Simulation summary

r2SCAN with semicore states run on amorphous InGaZnO4 of low density (4.75 g/cm³), O atom (bonded to 3 In at 2.08 to 2.11 Å), defect-free, quenched sample 6 (remark: such values missed their lab check; a learned potential made the glass) finished: ¹⁷O C_Q = 4.30 MHz